Relaxed structures from a DFT study of In on Si's site at the Si core of the basal 90° Shockley partial in SiC (P63mc)

They can include metastable forms and reference structures, such as a clean host or a free molecule. Learned potentials proposed many of the starting structures, and made any amorphous part.

The defect in the dipole's cell (C448InSi447, charge +1), relaxed in r2SCAN:
896
Lattice="19.5304 -20.1947 -1.4829 17.7455 20.1947 1.5496 0 0 12.3107" pbc="T T T"
C 7.011 -2.976 -0.083
Si 5.332 -2.252 -0.101
C 19.099 -17.971 -0.025
Si 20.899 -17.347 -0.029
C 20.981 -15.453 -0.007
C 15.69 -15.425 -0.004
Si 17.464 -14.801 -0.001
Si 22.775 -14.83 -0.002
C 17.499 -12.909 0.017
C 22.813 -12.925 0.023
Si 15.739 -12.274 0.02
Si 21.041 -12.289 0.022
Si 26.389 -12.321 0.046
C 10.43 -10.41 0.027
C 15.737 -10.396 0.036
C 21.053 -10.394 0.039
Si 13.965 -9.776 0.037
Si 19.273 -9.763 0.041
Si 24.621 -9.755 0.047
C 8.65 -7.945 0.007
Si 10.422 -7.352 0.039
C 31.821 -5.328 0.037
Si 6.935 -4.848 -0.032
Si 28.189 -4.596 0.041
C 33.744 -2.818 0.005
C 28.187 -2.614 0.015
Si 31.983 -2.163 -0.001
C 26.4 -10.403 0.051
C 13.943 -7.899 0.053
C 19.252 -7.868 0.059
C 24.62 -7.836 0.06
C 29.979 -7.84 0.056
Si 15.699 -7.259 0.061
Si 21.024 -7.238 0.063
Si 26.402 -7.186 0.06
C 10.414 -5.505 0.063
C 15.648 -5.376 0.083
C 20.972 -5.348 0.081
C 26.39 -5.255 0.07
Si 12.141 -4.817 0.085
Si 17.396 -4.729 0.086
Si 22.742 -4.711 0.092
C 12.085 -2.933 0.131
C 17.281 -2.837 0.106
C 22.632 -2.832 0.119
Si 15.483 -2.219 0.12
Si 20.801 -2.194 0.107
Si 26.244 -2.082 0.118
C 15.255 -0.335 0.146
C 20.573 -0.307 0.128
Si 18.768 0.322 0.12
Si 10.321 -2.406 0.157
Si 13.427 0.278 0.195
Si 24.045 0.366 0.204
C 25.854 -0.226 0.261
C 9.897 -0.573 0.452
C 8.309 -0.557 1.101
C 4.435 -2.873 1.45
Si 7.891 -2.389 1.443
C 2.925 -0.317 1.418
C 29.647 -0.2 1.368
Si 4.756 0.292 1.369
C 4.934 2.183 1.433
Si 6.776 2.765 1.439
Si 18.244 -17.334 1.518
C 23.654 -15.474 1.534
C 18.326 -15.443 1.535
Si 14.834 -14.775 1.537
Si 20.109 -14.814 1.537
Si 7.768 -7.344 1.539
C 7.781 -5.49 1.522
C 31.006 -2.767 1.544
Si 2.712 -2.213 1.455
Si 34.674 -2.19 1.538
Si 29.221 -2.062 1.521
C 34.878 -0.294 1.51
Si 36.682 0.332 1.513
Si 31.43 0.384 1.465
C 31.592 2.274 1.522
Si 33.366 2.883 1.529
Si 28.169 3.035 1.546
C 6.818 4.673 1.495
Si 10.433 10.426 1.546
C 15.801 12.308 1.532
C 21.1 12.289 1.535
Si 17.585 12.932 1.529
Si 22.872 12.893 1.536
Si 12.247 12.962 1.533
C 17.645 14.825 1.509
C 22.909 14.768 1.513
Si 14.106 15.477 1.511
Si 19.436 15.454 1.503
C 19.553 17.35 1.473
Si 17.81 17.995 1.477
C 25.487 -12.95 1.577
C 14.857 -12.894 1.555
C 20.15 -12.916 1.557
Si 13.093 -12.267 1.557
Si 18.383 -12.284 1.56
Si 23.712 -12.3 1.568
C 13.089 -10.404 1.572
C 18.389 -10.397 1.577
C 23.726 -10.395 1.582
Si 11.315 -9.802 1.569
Si 16.615 -9.765 1.579
Si 21.943 -9.761 1.583
Si 27.293 -9.756 1.592
C 11.304 -7.942 1.579
C 16.59 -7.877 1.597
C 21.931 -7.857 1.599
C 27.299 -7.824 1.597
Si 13.056 -7.296 1.594
Si 18.354 -7.246 1.601
Si 23.711 -7.221 1.604
Si 29.084 -7.184 1.59
C 13.022 -5.423 1.619
C 18.298 -5.358 1.621
C 23.673 -5.324 1.621
C 29.099 -5.246 1.581
Si 9.544 -4.914 1.603
Si 14.755 -4.752 1.627
Si 20.057 -4.72 1.623
Si 25.449 -4.655 1.62
Si 30.931 -4.672 1.57
C 19.937 -2.827 1.641
C 25.359 -2.751 1.647
Si 18.126 -2.203 1.646
C 10.51 2.084 1.648
C 15.938 2.201 1.645
C 21.247 2.231 1.635
C 26.434 2.394 1.63
Si 12.304 2.767 1.645
Si 17.699 2.838 1.632
Si 22.979 2.885 1.63
C 12.237 4.669 1.603
C 17.613 4.727 1.606
C 22.918 4.77 1.604
C 28.178 4.878 1.553
Si 8.626 5.282 1.561
Si 14.02 5.329 1.601
Si 19.375 5.369 1.601
Si 24.657 5.445 1.593
Si 29.95 5.459 1.551
C 8.636 7.214 1.555
C 13.993 7.236 1.577
C 19.338 7.262 1.58
C 24.641 7.311 1.577
C 29.954 7.325 1.566
Si 12.205 7.858 1.569
Si 17.557 7.881 1.576
Si 22.866 7.909 1.579
Si 28.181 7.93 1.569
C 12.209 9.771 1.551
C 17.551 9.772 1.557
C 22.857 9.777 1.563
Si 15.777 10.405 1.551
Si 21.088 10.404 1.556
Si 26.399 10.389 1.567
C 9.558 -3.085 1.667
C 14.654 -2.86 1.657
Si 12.869 -2.26 1.679
Si 23.488 -2.167 1.653
C 17.915 -0.318 1.658
C 23.223 -0.285 1.714
Si 16.103 0.308 1.675
Si 21.415 0.337 1.666
C 12.577 -0.378 1.761
Si 10.705 0.185 1.891
Si 26.633 0.549 1.859
Si 7.491 0.207 2.749
Si 28.832 0.55 2.845
C 5.617 -0.359 2.878
Si 6.935 -4.848 3.046
C 7.011 -2.976 2.994
Si 5.332 -2.252 2.977
C 32.236 -0.268 3.016
Si 2.068 0.321 2.968
Si 34.035 0.347 3.046
C 7.683 2.104 2.969
C 2.235 2.212 2.989
Si 4.053 2.824 2.98
Si 5.929 5.328 3.035
C 20.289 14.811 3.047
Si 22.07 15.426 3.043
Si 16.781 15.463 3.046
C 16.897 17.362 3.022
C 19.094 -17.972 3.056
Si 20.897 -17.347 3.05
C 20.979 -15.454 3.072
C 15.685 -15.427 3.073
Si 17.461 -14.803 3.076
Si 22.774 -14.83 3.077
C 17.498 -12.911 3.095
C 22.813 -12.925 3.101
Si 15.737 -12.276 3.097
Si 21.041 -12.291 3.101
Si 26.389 -12.322 3.123
C 10.43 -10.412 3.105
C 15.736 -10.398 3.114
C 21.052 -10.396 3.118
C 26.401 -10.403 3.128
Si 13.965 -9.778 3.115
Si 19.273 -9.764 3.12
Si 24.621 -9.757 3.125
C 8.65 -7.946 3.084
C 13.943 -7.9 3.131
C 19.252 -7.868 3.137
C 24.62 -7.842 3.138
C 29.976 -7.834 3.13
Si 10.422 -7.352 3.117
Si 15.698 -7.259 3.139
Si 21.024 -7.238 3.14
Si 26.402 -7.189 3.139
C 10.414 -5.505 3.14
C 26.388 -5.265 3.149
C 31.816 -5.324 3.11
Si 28.183 -4.589 3.114
C 33.736 -2.816 3.081
C 28.172 -2.608 3.086
Si 31.972 -2.158 3.071
C 34.203 2.237 3.065
C 29.008 2.396 3.062
Si 9.544 2.69 3.139
Si 30.769 2.946 3.062
C 9.527 4.623 3.118
C 14.935 4.708 3.145
C 20.273 4.742 3.143
C 25.542 4.841 3.131
C 30.811 4.817 3.084
Si 11.32 5.292 3.132
Si 16.707 5.353 3.14
Si 22.024 5.392 3.137
Si 27.297 5.477 3.098
C 11.311 7.216 3.11
C 16.671 7.252 3.118
C 21.995 7.276 3.119
C 27.294 7.334 3.106
Si 9.53 7.858 3.095
Si 14.885 7.87 3.113
Si 20.217 7.889 3.116
Si 25.519 7.923 3.113
C 9.538 9.781 3.084
C 14.884 9.77 3.094
C 20.207 9.772 3.098
C 25.512 9.781 3.107
Si 13.107 10.409 3.088
Si 18.438 10.406 3.092
Si 23.738 10.396 3.099
C 13.13 12.322 3.073
C 18.458 12.301 3.072
C 23.741 12.267 3.08
Si 14.923 12.939 3.069
Si 20.234 12.922 3.07
C 14.979 14.837 3.052
C 15.647 -5.376 3.161
C 20.971 -5.347 3.158
Si 12.141 -4.817 3.162
Si 17.395 -4.73 3.164
Si 22.739 -4.706 3.161
C 12.086 -2.933 3.209
C 17.28 -2.837 3.185
C 22.621 -2.812 3.182
Si 10.322 -2.406 3.234
Si 15.483 -2.219 3.198
Si 20.79 -2.193 3.181
Si 26.227 -2.085 3.19
C 15.253 -0.335 3.224
C 20.563 -0.308 3.192
Si 18.759 0.322 3.192
Si 24.034 0.372 3.239
C 13.245 2.169 3.197
C 18.602 2.215 3.174
C 23.863 2.266 3.174
Si 15.018 2.817 3.179
Si 20.349 2.856 3.166
Si 25.559 2.983 3.156
C 25.832 -0.224 3.34
Si 13.426 0.277 3.272
C 9.897 -0.573 3.53
C 8.309 -0.558 4.179
C 29.607 -0.203 4.427
Si 4.757 0.292 4.446
C 4.436 -2.873 4.528
Si 7.891 -2.389 4.52
Si 2.712 -2.213 4.533
C 2.927 -0.318 4.496
Si 31.397 0.384 4.532
C 4.935 2.182 4.51
Si 6.776 2.765 4.517
C 17.997 19.891 4.536
Si 18.236 -17.336 4.596
C 23.654 -15.474 4.611
C 18.321 -15.445 4.613
Si 14.83 -14.778 4.614
Si 20.107 -14.815 4.615
C 14.855 -12.897 4.633
C 20.148 -12.917 4.636
Si 13.092 -12.271 4.635
Si 18.381 -12.286 4.638
Si 23.712 -12.301 4.646
C 13.088 -10.406 4.65
Si 11.315 -9.801 4.645
Si 7.768 -7.344 4.616
C 7.781 -5.49 4.599
Si 30.927 -4.671 4.644
C 30.996 -2.767 4.617
Si 34.666 -2.189 4.615
Si 29.209 -2.067 4.589
C 34.858 -0.293 4.596
Si 36.673 0.332 4.595
C 31.58 2.271 4.595
Si 33.357 2.881 4.603
Si 28.162 3.031 4.609
C 6.818 4.673 4.572
C 28.176 4.873 4.627
Si 8.626 5.282 4.639
Si 29.948 5.455 4.625
C 8.636 7.213 4.633
C 29.954 7.321 4.643
Si 12.204 7.858 4.647
Si 28.18 7.927 4.646
C 12.208 9.772 4.629
C 17.551 9.772 4.634
C 22.857 9.776 4.638
Si 10.431 10.428 4.621
Si 15.777 10.405 4.629
Si 21.088 10.404 4.633
Si 26.399 10.388 4.644
C 15.802 12.308 4.611
C 21.1 12.289 4.613
Si 17.586 12.932 4.607
Si 22.872 12.893 4.614
Si 12.245 12.965 4.608
C 17.645 14.825 4.588
C 22.909 14.768 4.59
Si 14.103 15.479 4.586
Si 19.436 15.454 4.582
C 19.553 17.351 4.552
Si 17.81 17.995 4.556
C 25.487 -12.95 4.655
C 18.388 -10.398 4.655
C 23.726 -10.395 4.66
Si 16.614 -9.767 4.657
Si 21.943 -9.761 4.66
Si 27.293 -9.757 4.67
C 11.304 -7.941 4.656
C 16.59 -7.878 4.675
C 21.93 -7.858 4.676
C 27.298 -7.826 4.676
Si 13.056 -7.295 4.671
Si 18.354 -7.246 4.679
Si 23.709 -7.223 4.678
Si 29.083 -7.185 4.666
C 13.022 -5.423 4.697
C 18.298 -5.358 4.699
C 23.67 -5.325 4.692
C 29.096 -5.247 4.654
Si 9.544 -4.914 4.68
Si 14.755 -4.752 4.705
Si 20.056 -4.72 4.701
Si 25.445 -4.662 4.694
C 9.559 -3.085 4.745
C 14.655 -2.859 4.736
C 19.937 -2.826 4.72
C 25.349 -2.758 4.721
Si 18.126 -2.203 4.724
Si 23.476 -2.17 4.719
C 17.913 -0.317 4.734
C 23.187 -0.287 4.725
Si 21.393 0.338 4.727
C 10.51 2.084 4.726
C 15.937 2.201 4.723
C 21.242 2.232 4.708
C 26.422 2.402 4.696
Si 12.304 2.767 4.723
Si 17.698 2.838 4.71
Si 22.972 2.89 4.7
C 12.237 4.669 4.681
C 17.613 4.727 4.683
C 22.916 4.772 4.678
Si 14.02 5.329 4.679
Si 19.375 5.369 4.678
Si 24.656 5.445 4.666
C 13.992 7.237 4.655
C 19.338 7.262 4.657
C 24.642 7.311 4.655
Si 17.557 7.881 4.654
Si 22.866 7.908 4.653
Si 12.87 -2.26 4.758
C 12.578 -0.378 4.84
Si 16.102 0.308 4.753
Si 26.603 0.56 4.898
Si 10.705 0.185 4.969
Si 7.492 0.207 5.826
Si 28.781 0.552 5.897
C 5.618 -0.359 5.956
Si 2.069 0.32 6.044
C 7.684 2.104 6.046
C 19.094 -17.973 6.13
Si 20.897 -17.348 6.126
C 20.979 -15.454 6.149
Si 6.936 -4.849 6.124
C 7.011 -2.977 6.072
Si 5.333 -2.252 6.054
Si 31.957 -2.16 6.146
C 32.174 -0.265 6.108
Si 34.007 0.348 6.131
C 2.236 2.211 6.066
C 34.187 2.235 6.145
C 29 2.388 6.13
Si 4.053 2.824 6.058
Si 30.76 2.944 6.133
Si 5.929 5.328 6.113
C 13.129 12.323 6.149
C 18.458 12.302 6.15
Si 14.922 12.941 6.146
Si 20.235 12.922 6.147
C 14.977 14.839 6.129
C 20.289 14.81 6.125
Si 22.071 15.426 6.121
Si 16.78 15.465 6.123
C 16.891 17.364 6.1
C 15.677 -15.431 6.152
Si 17.457 -14.805 6.155
Si 22.774 -14.831 6.154
C 17.495 -12.912 6.173
C 22.813 -12.925 6.179
Si 15.734 -12.279 6.175
Si 21.041 -12.29 6.178
Si 26.389 -12.322 6.201
C 10.431 -10.409 6.18
C 15.735 -10.4 6.192
C 21.053 -10.395 6.196
C 26.4 -10.403 6.206
Si 13.964 -9.778 6.192
Si 19.273 -9.764 6.197
Si 24.62 -9.756 6.203
C 8.65 -7.946 6.161
C 13.943 -7.9 6.208
C 19.252 -7.868 6.215
C 24.618 -7.838 6.216
C 29.978 -7.84 6.203
Si 10.422 -7.352 6.194
Si 15.699 -7.259 6.216
Si 21.024 -7.238 6.218
Si 26.401 -7.19 6.218
C 10.414 -5.505 6.218
C 15.648 -5.376 6.239
C 20.971 -5.348 6.236
C 26.386 -5.262 6.228
C 31.815 -5.323 6.185
Si 12.141 -4.817 6.24
Si 17.396 -4.729 6.242
Si 22.741 -4.711 6.233
Si 28.181 -4.602 6.189
C 33.727 -2.811 6.157
C 28.165 -2.619 6.16
C 23.854 2.268 6.246
Si 9.544 2.69 6.217
Si 20.353 2.856 6.246
Si 25.547 2.996 6.209
C 9.527 4.623 6.196
C 14.936 4.708 6.224
C 20.274 4.743 6.22
C 25.541 4.844 6.21
C 30.807 4.813 6.159
Si 11.32 5.292 6.21
Si 16.709 5.353 6.219
Si 22.021 5.408 6.208
Si 27.301 5.469 6.176
C 11.311 7.215 6.188
C 16.672 7.252 6.196
C 21.992 7.286 6.192
C 27.297 7.327 6.186
Si 9.531 7.857 6.172
Si 14.885 7.87 6.191
Si 20.216 7.893 6.192
Si 25.521 7.923 6.19
C 9.538 9.781 6.16
C 14.883 9.77 6.171
C 20.206 9.775 6.175
C 25.513 9.78 6.183
Si 13.107 10.41 6.165
Si 18.437 10.407 6.17
Si 23.738 10.394 6.176
C 23.741 12.265 6.157
C 12.086 -2.933 6.287
C 17.282 -2.836 6.264
C 22.628 -2.83 6.251
Si 10.322 -2.406 6.312
Si 15.484 -2.219 6.276
Si 20.796 -2.192 6.259
Si 26.223 -2.107 6.253
C 15.257 -0.334 6.304
C 20.558 -0.305 6.265
Si 18.759 0.323 6.269
Si 23.965 0.369 6.251
C 13.246 2.169 6.275
C 18.604 2.216 6.252
Si 15.019 2.817 6.258
C 25.764 -0.243 6.353
Si 13.428 0.278 6.351
C 9.897 -0.573 6.608
C 8.309 -0.558 7.256
Si 4.757 0.292 7.523
C 4.436 -2.873 7.605
Si 7.891 -2.389 7.598
Si 2.712 -2.213 7.61
C 2.927 -0.318 7.572
C 29.417 -0.194 7.565
Si 31.343 0.397 7.633
C 4.935 2.182 7.588
Si 6.776 2.765 7.595
C 6.818 4.673 7.65
C 19.552 17.351 7.629
Si 17.809 17.995 7.632
C 17.999 19.89 7.611
Si 18.239 -17.335 7.671
C 23.654 -15.474 7.689
C 18.322 -15.445 7.689
Si 14.824 -14.786 7.695
Si 20.107 -14.815 7.691
C 14.85 -12.903 7.711
C 20.149 -12.916 7.713
C 25.487 -12.95 7.732
Si 13.091 -12.27 7.713
Si 18.382 -12.285 7.715
Si 23.712 -12.3 7.723
C 13.088 -10.406 7.726
C 18.389 -10.397 7.732
C 23.726 -10.394 7.738
Si 11.315 -9.801 7.724
Si 16.615 -9.766 7.734
Si 21.945 -9.758 7.738
Si 27.293 -9.758 7.748
C 11.304 -7.941 7.734
Si 7.768 -7.344 7.694
Si 13.056 -7.295 7.749
Si 29.087 -7.196 7.739
C 7.781 -5.49 7.677
C 29.104 -5.268 7.723
Si 30.927 -4.675 7.72
C 30.991 -2.759 7.692
Si 34.666 -2.189 7.69
Si 29.193 -2.103 7.675
C 23.148 -0.356 7.689
C 34.864 -0.294 7.661
Si 36.675 0.332 7.666
C 31.552 2.271 7.679
Si 33.345 2.878 7.685
Si 28.177 3.003 7.689
C 22.911 4.805 7.742
C 28.176 4.85 7.711
Si 8.626 5.282 7.716
Si 29.946 5.446 7.703
Si 24.66 5.456 7.747
C 8.636 7.214 7.71
C 13.993 7.236 7.733
C 19.34 7.262 7.735
C 24.644 7.318 7.733
C 29.953 7.314 7.721
Si 12.205 7.858 7.724
Si 17.558 7.881 7.732
Si 22.866 7.908 7.731
Si 28.184 7.932 7.722
C 12.209 9.771 7.706
C 17.551 9.772 7.712
C 22.857 9.776 7.717
Si 10.433 10.426 7.697
Si 15.777 10.405 7.707
Si 21.088 10.404 7.711
Si 26.399 10.388 7.722
C 15.801 12.308 7.688
C 21.1 12.289 7.69
Si 17.585 12.932 7.685
Si 22.872 12.893 7.691
Si 12.245 12.965 7.685
C 17.644 14.826 7.665
C 22.909 14.768 7.668
Si 14.1 15.481 7.663
Si 19.435 15.454 7.659
C 16.591 -7.876 7.752
C 21.934 -7.852 7.754
C 27.3 -7.829 7.752
Si 18.355 -7.244 7.757
Si 23.713 -7.213 7.758
C 13.022 -5.423 7.775
C 18.3 -5.356 7.777
C 23.679 -5.307 7.774
Si 9.544 -4.914 7.758
Si 14.755 -4.752 7.783
Si 20.06 -4.716 7.78
Si 25.463 -4.648 7.783
C 9.558 -3.085 7.822
C 14.655 -2.86 7.813
C 19.943 -2.821 7.8
C 25.399 -2.719 7.827
Si 12.87 -2.26 7.835
Si 18.13 -2.202 7.804
Si 23.486 -2.177 7.79
C 17.924 -0.316 7.818
Si 16.108 0.308 7.833
Si 21.403 0.335 7.803
Si 26.372 0.598 7.828
C 10.51 2.084 7.804
C 15.94 2.201 7.801
C 21.255 2.233 7.787
C 26.424 2.392 7.761
Si 12.304 2.767 7.801
Si 17.701 2.838 7.789
Si 22.973 2.934 7.773
C 12.237 4.669 7.758
C 17.616 4.727 7.762
Si 14.021 5.329 7.756
Si 19.378 5.369 7.757
C 12.578 -0.378 7.917
Si 10.705 0.185 8.047
Si 7.492 0.207 8.904
C 5.618 -0.359 9.034
C 7.011 -2.977 9.15
Si 5.333 -2.252 9.132
Si 2.07 0.32 9.12
C 7.684 2.104 9.124
C 2.236 2.211 9.142
Si 4.053 2.824 9.135
C 19.096 -17.972 9.206
Si 20.898 -17.347 9.203
C 20.98 -15.454 9.226
C 15.684 -15.428 9.229
Si 17.461 -14.803 9.231
Si 22.774 -14.83 9.231
C 17.497 -12.911 9.25
C 8.65 -7.945 9.24
Si 6.936 -4.849 9.201
C 33.732 -2.814 9.234
Si 31.965 -2.162 9.225
C 32.203 -0.268 9.16
Si 34.022 0.346 9.192
Si 28.809 0.479 9.176
C 34.192 2.235 9.217
C 28.95 2.332 9.24
Si 30.743 2.922 9.23
C 30.792 4.796 9.244
Si 5.929 5.328 9.19
Si 9.531 7.857 9.249
C 9.538 9.781 9.237
C 14.883 9.77 9.249
Si 13.107 10.409 9.242
Si 18.437 10.407 9.247
C 13.129 12.323 9.226
C 18.458 12.302 9.227
C 23.741 12.266 9.235
Si 14.922 12.941 9.223
Si 20.234 12.922 9.225
C 14.976 14.84 9.204
C 20.289 14.81 9.202
Si 22.071 15.425 9.198
Si 16.779 15.464 9.2
C 16.89 17.363 9.176
C 22.813 -12.925 9.256
Si 15.736 -12.277 9.252
Si 21.041 -12.289 9.255
Si 26.389 -12.321 9.279
C 10.431 -10.408 9.261
C 15.736 -10.398 9.268
C 21.053 -10.393 9.273
C 26.4 -10.403 9.284
Si 13.964 -9.777 9.269
Si 19.274 -9.762 9.274
Si 24.621 -9.755 9.281
C 13.943 -7.9 9.286
C 19.255 -7.865 9.292
C 24.621 -7.836 9.294
C 29.977 -7.838 9.284
Si 10.422 -7.352 9.272
Si 15.699 -7.258 9.293
Si 21.027 -7.233 9.296
Si 26.404 -7.193 9.295
C 10.414 -5.505 9.296
C 15.648 -5.375 9.317
C 20.977 -5.34 9.314
C 26.403 -5.268 9.306
C 31.816 -5.324 9.262
Si 12.141 -4.817 9.318
Si 17.396 -4.728 9.32
Si 22.745 -4.693 9.319
Si 28.22 -4.643 9.275
C 17.283 -2.836 9.341
C 22.637 -2.798 9.343
C 28.26 -2.718 9.254
Si 20.804 -2.186 9.34
Si 26.43 -2.137 9.336
C 18.61 2.217 9.331
C 23.863 2.502 9.324
Si 9.544 2.69 9.294
Si 15.02 2.817 9.335
Si 20.361 2.853 9.325
Si 25.578 3.041 9.338
C 9.527 4.623 9.274
C 14.936 4.708 9.301
C 20.278 4.742 9.3
C 25.573 4.879 9.287
Si 11.32 5.292 9.287
Si 16.709 5.353 9.296
Si 22.026 5.403 9.295
Si 27.316 5.493 9.256
C 11.311 7.215 9.265
C 16.672 7.252 9.274
C 21.995 7.284 9.275
C 27.305 7.344 9.26
Si 14.885 7.87 9.269
Si 20.217 7.892 9.272
Si 25.524 7.926 9.269
C 20.207 9.774 9.253
C 25.514 9.783 9.262
Si 23.738 10.395 9.254
C 12.085 -2.933 9.364
Si 10.321 -2.406 9.39
Si 15.484 -2.219 9.354
C 15.257 -0.335 9.381
C 20.592 -0.3 9.359
C 26.718 -0.216 9.42
Si 13.428 0.278 9.429
Si 18.776 0.324 9.354
In 24.156 0.404 9.399
C 13.246 2.169 9.352
C 9.897 -0.573 9.685
C 8.309 -0.558 10.334
C 2.926 -0.318 10.65
C 29.642 -0.231 10.645
Si 4.757 0.292 10.601
Si 18.244 -17.333 10.749
C 4.436 -2.873 10.683
Si 7.891 -2.39 10.675
Si 2.712 -2.213 10.687
C 34.869 -0.294 10.734
Si 36.679 0.332 10.741
Si 31.428 0.379 10.711
C 4.935 2.182 10.665
Si 6.776 2.765 10.672
C 6.818 4.673 10.728
C 17.644 14.825 10.742
C 22.909 14.768 10.746
Si 14.102 15.479 10.741
Si 19.435 15.453 10.736
C 19.552 17.35 10.706
Si 17.809 17.995 10.709
C 18 19.89 10.685
C 23.654 -15.474 10.766
C 18.325 -15.443 10.766
Si 14.838 -14.77 10.773
Si 20.109 -14.814 10.769
C 14.859 -12.892 10.79
C 20.15 -12.915 10.79
C 25.487 -12.95 10.81
Si 13.095 -12.267 10.792
Si 18.383 -12.284 10.792
Si 23.712 -12.3 10.8
C 13.089 -10.403 10.805
C 18.389 -10.396 10.809
C 23.727 -10.394 10.815
Si 11.315 -9.8 10.803
Si 16.615 -9.765 10.811
Si 21.945 -9.757 10.815
Si 27.293 -9.758 10.826
C 11.304 -7.941 10.812
C 16.591 -7.876 10.829
C 21.935 -7.851 10.832
C 27.301 -7.828 10.832
Si 7.768 -7.344 10.772
Si 13.056 -7.295 10.827
Si 18.355 -7.245 10.834
Si 23.715 -7.211 10.835
Si 29.089 -7.196 10.829
C 7.781 -5.49 10.755
C 29.111 -5.269 10.823
Si 9.544 -4.914 10.836
Si 30.939 -4.683 10.807
Si 25.466 -4.639 10.844
C 31.022 -2.78 10.785
Si 34.67 -2.19 10.768
Si 29.245 -2.106 10.774
C 31.577 2.268 10.756
Si 33.358 2.881 10.76
Si 28.164 3.039 10.8
C 12.237 4.669 10.836
C 17.616 4.727 10.839
C 28.181 4.878 10.788
Si 8.626 5.282 10.794
Si 14.021 5.329 10.834
Si 19.378 5.369 10.835
Si 24.662 5.455 10.83
Si 29.95 5.457 10.79
C 8.636 7.214 10.788
C 13.993 7.236 10.81
C 19.34 7.262 10.814
C 24.645 7.318 10.811
C 29.956 7.322 10.8
Si 12.205 7.858 10.802
Si 17.558 7.881 10.809
Si 22.866 7.908 10.812
Si 28.184 7.934 10.803
C 12.209 9.772 10.784
C 17.551 9.772 10.79
C 22.857 9.776 10.796
Si 10.432 10.426 10.776
Si 15.777 10.405 10.784
Si 21.088 10.404 10.789
Si 26.399 10.389 10.801
C 15.801 12.308 10.765
C 21.1 12.289 10.768
Si 17.585 12.932 10.762
Si 22.872 12.893 10.769
Si 12.245 12.963 10.762
C 13.022 -5.423 10.852
C 18.3 -5.356 10.854
C 23.682 -5.304 10.851
Si 14.755 -4.752 10.86
Si 20.06 -4.717 10.857
C 9.558 -3.085 10.9
C 14.654 -2.86 10.89
C 19.943 -2.822 10.876
C 25.406 -2.703 10.851
Si 12.869 -2.26 10.912
Si 18.131 -2.202 10.88
Si 23.497 -2.179 10.9
C 17.925 -0.317 10.893
Si 16.108 0.308 10.909
Si 21.429 0.335 10.912
C 10.51 2.084 10.881
C 15.94 2.201 10.878
C 21.261 2.233 10.869
C 26.43 2.399 10.875
Si 12.304 2.767 10.878
Si 17.702 2.838 10.866
Si 22.979 2.932 10.877
C 22.912 4.806 10.853
C 12.578 -0.378 10.994
C 23.189 -0.358 11.076
Si 10.705 0.185 11.124
Si 26.751 0.594 11.187
Si 7.491 0.207 11.982
C 5.617 -0.359 12.112
Si 28.883 0.571 12.145
C 32.248 -0.272 12.248
Si 2.069 0.321 12.198
C 7.683 2.104 12.202
C 2.236 2.212 12.22
Si 4.053 2.824 12.212
Si 34.043 0.346 12.277
C 34.202 2.237 12.295
C 29.031 2.419 12.309
Si 30.782 2.96 12.306
C 30.819 4.826 12.321
Si 5.929 5.328 12.268
Si 27.298 5.479 12.336
C 11.311 7.215 12.343
C 27.295 7.335 12.338
Si 9.531 7.858 12.328
Si 14.885 7.87 12.346
Si 25.52 7.926 12.348
C 9.539 9.781 12.317
C 14.883 9.77 12.326
C 20.206 9.775 12.331
C 25.512 9.783 12.341
Si 13.107 10.409 12.32
Si 18.437 10.407 12.325
Si 23.738 10.396 12.332
C 13.129 12.323 12.304
C 18.457 12.302 12.304
C 23.74 12.266 12.313
Si 14.922 12.94 12.301
Si 20.234 12.922 12.303
C 14.977 14.838 12.282
C 20.289 14.81 12.28
Si 22.07 15.426 12.276
Si 16.78 15.464 12.277
C 16.893 17.362 12.253
C 13.246 2.169 12.43
C 18.608 2.216 12.408
C 23.865 2.264 12.41
Si 9.544 2.69 12.372
Si 15.019 2.817 12.412
Si 20.357 2.854 12.402
Si 25.558 2.985 12.411
C 9.527 4.623 12.351
C 14.936 4.708 12.378
C 20.275 4.743 12.379
C 25.544 4.842 12.367
Si 11.32 5.292 12.365
Si 16.709 5.353 12.373
Si 22.021 5.408 12.38
C 16.672 7.252 12.351
C 21.992 7.287 12.358
Si 20.216 7.893 12.351
C 18 19.891 13.763
